Ca2FeN2 (space group C2/m, no. 12) | r²SCAN+rVV10 (remark: not the ground state; doubtful: the run may have ended in a false, metastable or unconverged electronic or spin state) | D(E) averaged from about 0.4 eV below to about 0.4 eV above EF 0.239 states/eV per atom | degree of spin polarisation around EF -31.11 % | largest on-site spin moment 1.729 μ_B
Y5ScIn2N2 (space group I4/mmm, no. 139) | DFT-r2SCAN | D(E) averaged from about 0.4 eV below to about 0.4 eV above EF 0.415 states/eV per atom | Sc3InN–Y3InN mixing energy (Pm-3m endmembers as reference) 14.41 meV atom⁻¹
Ba3Sr3SnPb2Ge3 (space group C2) | optB86b-vdW | D(E) averaged from about 0.4 eV below to about 0.4 eV above EF 0.448 states/eV per atom
Mg4Pd2GaAl (space group P-6m2, no. 187), Pd-site Pt (Pt_{Pd}) (next to 3 Al and 8 Mg), 1 in 8 | AM05 (remark: doubtful) | D(E) averaged from about 0.4 eV below to about 0.4 eV above EF 0.277 states/eV per atom
Ga3Al3N4As2 (space group P3m1, no. 156), Al-site Pb (Pb_{Al}) (next to 3 N), 1 in 9 | TM | D(E) averaged from about 0.4 eV below to about 0.4 eV above EF 0.087 states/eV per atom
PtBiSb (space group P213, no. 198) | DFT-r2SCAN | D(E) averaged from about 0.4 eV below to about 0.4 eV above EF 0.240 states/eV per atom
HfTi2N3 (space group C2/m) | AM05 | D(E) averaged from about 0.4 eV below to about 0.4 eV above EF 0.394 states/eV per atom
LaRhGa (space group P4/nmm), Pb substituting for Ga, 1 in 8 | DFT-r2SCAN | D(E) averaged from about 0.4 eV below to about 0.4 eV above EF 0.680 states/eV per atom
MnRuCoSn (space group F-43m), neutral Co-on-Ru antisite, 32-atom cell | DFT-PBEsol | D(E) averaged from about 0.4 eV below to about 0.4 eV above EF 0.719 states/eV per atom | degree of spin polarisation around EF 60.66 % | total magnetization of the cell 33.68 μ_B | largest on-site spin moment 3.238 μ_B
La4Rh3 (space group I-43d, no. 220) | HSEsol (remark: doubtful: the average over energy may be far from the value at the Fermi level itself, and can even change the other way) | D(E) averaged from about 0.4 eV below to about 0.4 eV above EF 0.449 states/eV per atom
TaNbIrAl3 (space group P63mc, no. 186) | DFT-PBEsol | D(E) averaged from about 0.4 eV below to about 0.4 eV above EF 0.529 states/eV per atom | Ta2IrAl3–Nb2IrAl3 mixing energy (P63/mmc endmembers as reference) 1.468 meV atom⁻¹
V4AuCuC2 (space group P-6m2, no. 187), Cu-site Pt (Pt_{Cu}), 1 in 4 | DFT-PBEsol | D(E) averaged from about 0.4 eV below to about 0.4 eV above EF 0.626 states/eV per atom
ScZr2Fe (space group P4mm, no. 99) | DFT-r2SCAN | D(E) averaged from about 0.4 eV below to about 0.4 eV above EF 0.834 states/eV per atom
CuMnAs (space group P4/nmm, no. 129), Mn-site Mg (Mg_{Mn}), 1 in 8 | DFT-PBEsol | D(E) averaged from about 0.4 eV below to about 0.4 eV above EF 0.451 states/eV per atom | degree of spin polarisation around EF -12.12 % | total magnetization of the cell 4.15 μ_B | largest on-site spin moment 3.203 μ_B
NaAuGe (space group Imm2) | vdW-DF2 | D(E) averaged from about 0.4 eV below to about 0.4 eV above EF 0.297 states/eV per atom
Mg3In (space group P63/mmc, no. 194) | DFT-PBEsol | D(E) averaged from about 0.4 eV below to about 0.4 eV above EF 0.436 states/eV per atom
IrIn3 (space group Pnma, no. 62) | r²SCAN+SOC | D(E) averaged from about 0.4 eV below to about 0.4 eV above EF 0.352 states/eV per atom
MoCrP4 (space group Cm) | rMS-RPBEl | D(E) averaged from about 0.4 eV below to about 0.4 eV above EF 0.279 states/eV per atom
Ta4Mo2RuCo (space group R-3m), neutral Ta vacancy (next to 1 Co, 4 Mo and 3 Ru), 32-atom cell | DFT-PBEsol | D(E) averaged from about 0.4 eV below to about 0.4 eV above EF 0.637 states/eV per atom | degree of spin polarisation around EF 6.10 % | total magnetization of the cell 0.641 μ_B | largest on-site spin moment 0.321 μ_B
cobalt monotelluride (CoTe) (space group P4/nmm, no. 129), Te-site Cl (Cl_{Te}), 1 in 16 | rVV10 | D(E) averaged from about 0.4 eV below to about 0.4 eV above EF 1.076 states/eV per atom
ZrTaIr6 (space group P4/mmm) | MS0 | D(E) averaged from about 0.4 eV below to about 0.4 eV above EF 0.534 states/eV per atom
W3MoGeSi7 (space group Imm2), neutral W vacancy (next to 2 Ge and 8 Si), 36-atom cell | AM05 | D(E) averaged from about 0.4 eV below to about 0.4 eV above EF 0.139 states/eV per atom
WMoRhAl5 (space group P4/mmm, no. 123), Al-site Si (Si_{Al}) (next to 6 Al, 2 Mo, 2 Rh and 2 W), 1 in 20 | optB86b-vdW | D(E) averaged from about 0.4 eV below to about 0.4 eV above EF 0.669 states/eV per atom
La2InSi2 (space group P4/mbm, no. 127) | N12 | D(E) averaged from about 0.4 eV below to about 0.4 eV above EF 0.518 states/eV per atom